r2SCAN gives MgCdZn₂Te₄ (I4̄, No. 82) a cell volume per atom of 31.4 Å³/atom.
PBEsol gives W₄NbMo₃ (Cm, No. 8) an isotropic aggregate V_P of 5.640 km s⁻¹, a transverse wave speed c_T in a polycrystalline solid of 3.018 km s⁻¹ and an elastic Debye temperature θ_D of 400.4 K.
SevenNet-0 (machine-learned potential) predicts that Ba₂AlTaO₆ (barium aluminum tantalate) (Fm3̄m, No. 225) (at a pressure of 8 GPa) has a cell volume per atom of 12.5 Å³/atom.
HSE06 predicts that Mg3HgSe4 (Cmmm) has a calculated smallest direct gap of 0.450 eV.
PBEsol gives Ti₃Co₂Ir₃ (P6̄2m, No. 189) a heat of formation of -0.56 eV/atom.
PBEsol predicts that CaCu₄Sn (F4̄3m, No. 216) (remark: without LO-TO splitting) has a top zone-centre optical mode of 266 1/cm.
PBEsol gives GaInSSe (R3m, No. 160) a crystal density of 5.775 g/cm³, an average nearest-neighbour interatomic distance of 2.667 Å, a cell parameter a of 3.677 Å, a c lattice constant of 21.77 Å and a ⟨d_NN⟩ (Ga site, 6-fold coordination) of 2.549 Å.
r2SCAN predicts that La4O4TeS (Cmmm) (+0.8% biaxial strain in the (100) plane) has a longest La bond length in the first coordination shell of 2.376 Å and a strain perpendicular to the (100) plane of -0.463 %.
vdW-DF-cx predicts that MoPd₃ (Pmm2, No. 25) has an average DOS within approximately ±0.2 eV of the Fermi level of 1.145 states/eV per atom and a mean Fermi speed of 2.984 10⁵ m/s.
GW (G0W0 from HSE06) gives NaInCl₄ (sodium tetrachloroindate) (I4̄, No. 82) a calculated smallest direct gap of 7.271 eV.
r2SCAN gives LaNaOSe (P4/nmm) a calculated smallest direct gap of 3.391 eV.
MS-PBEl gives Co₂AlSi₂ (P3̄m1, No. 164) ((0001) in-plane biaxial strain of +1%) a calculated bandgap of 0.00 eV.